With optB88-vdW//rev-vdW-DF2, we obtain for CO adsorbed on Rh(111) precovered with 6.0 CO per nm² (1.01 nm² cell) (remark: the same calculation in rev-vdW-DF2 missed its lab check on clean surfaces) a surface binding energy of the adsorbate, Eb (negative if bound) of -1.87 eV and a change in E_ads with respect to the pristine surface (positive = less strongly bound) of 0.13 eV.

With RPBE-D3//r²SCAN+rVV10, we obtain for SiPh(OMe)3 adsorbed on hydroxylated α-Al2O3(0001), with 15.3 bridging OH per nm² (not dissociated, surface concentration 0.73E14 cm-2) (remark: not checked against measurements) an adsorption energy, negative when adsorption is favourable of -1.16 eV.

With RPBE-D3//r²SCAN+rVV10, we obtain for TaCl5 adsorbed on the hydroxylated (-111) surface of monoclinic HfO2 carrying 2.3 terminal OH, 2.3 bridging OH and 2.3 H2O per nm² (not dissociated, surface concentration 0.76E14 cm-2) (remark: not checked against measurements; a bond of the surface opens) an adsorption energy, negative when adsorption is favourable of -2.05 eV.

With rev-vdW-DF2//r²SCAN+rVV10, we obtain for RuCp2 adsorbed on amorphous SiO2 with 2.1 OSiMe3 and 2.1 OH per nm² (not dissociated, surface concentration 0.69E14 cm-2) (remark: not checked against measurements; distant slab atoms move, so it may depend on the cell's size; one small patch, and a learned potential made the glass; the surface is metastable, as it has a lower form) an adsorption energy, negative when adsorption is favourable of -0.74 eV.

With r²SCAN+rVV10, we obtain for AlHMe2 adsorbed on Ru(0001), with a quarter layer of O in hcp hollows (2×2) (not dissociated, surface concentration 0.99E14 cm-2) (remark: not checked against measurements; partly dissociated, with a bond stretched by over 18%; counts from the monomer, though the vapour can be largely dimers; at best metastable, as a reacted form is lower in r2SCAN+rVV10) an adsorption energy, negative when adsorption is favourable of -2.85 eV.

With HSE06-D3//r²SCAN+rVV10, we obtain for SiMe3(NEt2) adsorbed on Si(100)-(2×1), with one H on each dimer atom (not dissociated, surface concentration 0.85E14 cm-2) (remark: not checked against measurements) an adsorption energy, negative when adsorption is favourable of -0.69 eV.

Calculations on C2H6/fluorinated m-ZrO2(-111) (18.0 F nm⁻²) (not dissociated, surface concentration 0.75E14 cm-2) with rev-vdW-DF2//r²SCAN+rVV10 (remark: not checked against measurements; the surface is metastable, as it has a lower form) yield an adsorption energy, negative when adsorption is favourable of -0.20 eV.

With optB88-vdW//rev-vdW-DF2, we obtain for SiH3CH2CHCH2 on Co/Si-terminated CoSi(100) (remark: the same calculation in rev-vdW-DF2 missed its lab check; some starts fell apart, so it may be short-lived) a surface binding energy of the adsorbate, Eb (negative if bound) of -2.09 eV and a formation energy taking CH4(g), SiH4(g) and H2(g) as reference states of 0.92 eV.

Calculations on HfI4 on a free-standing MoS2 monolayer (not dissociated, surface concentration 0.72E14 cm-2) with rev-vdW-DF2//r²SCAN+rVV10 (remark: not checked against measurements) yield an adsorption energy, negative when adsorption is favourable of -0.55 eV.

With r²SCAN+rVV10, we obtain for AlMe2Cl adsorbed on fluorinated β-Ga2O3(010), with 2.9 terminal F and 8.7 bridging F per nm² (not dissociated, surface concentration 0.73E14 cm-2) (remark: not checked against measurements; counts from the monomer, though the vapour can be largely dimers; the surface is metastable, as it has a lower form; at best metastable, as a reacted form is lower in r2SCAN+rVV10) an adsorption energy, negative when adsorption is favourable of -2.44 eV.

With RPBE-D3//r²SCAN+rVV10, we obtain for SiH3(NMe2) adsorbed on bare Si0.5Ge0.5(100), with buckled dimers (p(2×2)) (not dissociated, surface concentration 0.82E14 cm-2) (remark: the same calculation in r2SCAN+rVV10 missed its lab check; one random arrangement of the alloy; at best metastable, as a reacted form is lower in r2SCAN+rVV10) an adsorption energy, negative when adsorption is favourable of -1.20 eV.

Calculations on dicobalt hexacarbonyl tert-butylacetylene adsorbed on hydroxylated anatase TiO2(001), with 4.7 terminal OH per nm² (not dissociated, surface concentration 0.78E14 cm-2) with RPBE-D3//r²SCAN+rVV10 (remark: not checked against measurements; the real surface's reconstruction is left out) yield an adsorption energy, negative when adsorption is favourable of -1.07 eV.

Calculations on AsH3 on mixed F/NH-terminated β-Si3N4(0001), 6.0 F and 6.0 NH per nm² (not dissociated, surface concentration 0.67E14 cm-2) with rev-vdW-DF2//r²SCAN+rVV10 (remark: not checked against measurements) yield an adsorption energy, negative when adsorption is favourable of -0.24 eV.

Calculations on HfBr3 on Si-terminated HfSi(210) (b < c < a setting) with rev-vdW-DF2 (remark: this method missed its lab check) yield a surface binding energy of the adsorbate, Eb (negative if bound) of -4.02 eV and a formation energy relative to Hf(s), HBr(g) and H2(g) of -6.54 eV.

With rev-vdW-DF2, we obtain for cyclo-CH2CH2CH2CHCH_ads at the Co(0001) surface (remark: this method missed its lab check) a surface binding energy of the adsorbate, Eb (negative if bound) of -1.16 eV and a ΔE_form (ref. CH4(g) and H2(g)) of 3.64 eV.

With r²SCAN+rVV10, we obtain for acetylacetone (enol) adsorbed on a free sheet of graphene (not dissociated, surface concentration 0.77E14 cm-2) an adsorption energy, negative when adsorption is favourable of -0.56 eV.

Calculations on SiClI3 on Si-terminated h-MoSi2(10-11) with rev-vdW-DF2 (remark: this method missed its lab check) yield a surface binding energy of the adsorbate, Eb (negative if bound) of -0.72 eV and a formation energy with HCl(g), SiH4(g), HI(g) and H2(g) as reference species of -3.47 eV.

Calculations on NH2 on an initially clean (110) surface of NiAl (not dissociated, surface concentration 1.08E14 cm-2) with RPBE (remark: the same calculation in r2SCAN+rVV10 missed its lab check) yield an adsorption energy, negative when adsorption is favourable of -2.49 eV.

Calculations on SiHF3 on Mo(321) with optB88-vdW//rev-vdW-DF2 (remark: the same calculation in rev-vdW-DF2 missed its lab check; some starts fell apart, so it may be short-lived) yield a surface binding energy of the adsorbate, Eb (negative if bound) of -0.43 eV and a formation energy taking HF(g), SiH4(g) and H2(g) as reference states of -4.50 eV.

With r²SCAN+rVV10//rev-vdW-DF2, we obtain for CH3C(CH2)OH adsorbed on Co/Si-terminated CoSi2(110) (remark: the same calculation in rev-vdW-DF2 missed its lab check) a surface binding energy of the adsorbate, Eb (negative if bound) of -1.51 eV and a formation energy taking CH4(g), H2O(g) and H2(g) as reference states of 2.22 eV.

Calculations on SiH3N(C(CH3)(NCH3))(CH3) adsorbed on Sc/Si-terminated ScSi(010) (axes c < a < b) with optB88-vdW//rev-vdW-DF2 (remark: the same calculation in rev-vdW-DF2 missed its lab check) yield a surface binding energy of the adsorbate, Eb (negative if bound) of -2.46 eV and a formation energy with CH4(g), NH3(g), SiH4(g) and H2(g) as reference species of 1.71 eV.

With RPBE//rev-vdW-DF2, we obtain for Al(C2H5)2(dmap) adsorbed on Al-terminated θ-CuAl2(001) (dmap: 1-dimethylamino-2-propoxide) (remark: the same calculation in rev-vdW-DF2 missed its lab check) a surface binding energy of the adsorbate, Eb (negative if bound) of -0.14 eV and a formation energy relative to Al(s), CH4(g), H2O(g), NH3(g) and H2(g) of 7.64 eV.

Calculations on O3 adsorbed on Ir(111) with r²SCAN+rVV10//rev-vdW-DF2 (remark: the same calculation in rev-vdW-DF2 missed its lab check; some starts fell apart, so it may be short-lived) yield a surface binding energy of the adsorbate, Eb (negative if bound) of -3.07 eV and a ΔE_form (ref. H2O(g) and H2(g)) of 6.19 eV.

Calculations on AlBr adsorbed on Al/Sc-terminated Al3Sc(111) with RPBE//rev-vdW-DF2 (remark: the same calculation in rev-vdW-DF2 missed its lab check) yield a surface binding energy of the adsorbate, Eb (negative if bound) of -1.82 eV and a formation energy relative to Al(s), HBr(g) and H2(g) of -1.50 eV.

With r²SCAN+rVV10, we obtain for SiH2(NEt2)2 adsorbed on hydroxylated rutile SnO2(110), with 4.7 terminal OH and 4.7 bridging OH per nm² (coverage 0.58 per nm², intact) (remark: not checked against measurements; the gap nearly closes, so it's sensitive to the cell and method; depends on the slab's thickness; at best metastable, as a reacted form is lower in r2SCAN+rVV10) an adsorption energy, negative when adsorption is favourable of -0.88 eV.